When the (100) surface of Na2(BH4)Br (No. 88) is calculated with band alignment in G0W0 (on r2SCAN's bands), the ionisation energy of the most stable surface (G₀W₀) is 8.84 eV and the electron affinity χ of the lowest-energy surface from G_0W_0 is 0.10 eV.